First-principles data

[harmonic transition-state theory on r2SCAN+rVV10//rev-vdW-DF2] the reaction Ru(OH)* → Ru* + OH* on Ru(0001) (remark: the same calculation in rev-vdW-DF2 missed its lab check on barriers): 200 °C forward rate constant, log10(k/s⁻¹) = 3.2, 300 °C forward rate constant, log10(k/s⁻¹) = 4.8, 400 °C forward rate constant, log10(k/s⁻¹) = 5.9, log10 of the backward rate constant in site⁻¹ s⁻¹ at 300 °C and unit coverages = 8.4
[harmonic transition-state theory on optB88-vdW//rev-vdW-DF2] CH2CC(ads) → CH2(ads) + C2(ads) on Mo(111) (remark: the same calculation in rev-vdW-DF2 missed its lab check on barriers): 200 °C forward rate constant, log10(k/s⁻¹) = 4.1, 300 °C forward rate constant, log10(k/s⁻¹) = 5.7, 400 °C forward rate constant, log10(k/s⁻¹) = 6.8, log10 of the backward rate constant in site⁻¹ s⁻¹ at 300 °C and unit coverages = 4.1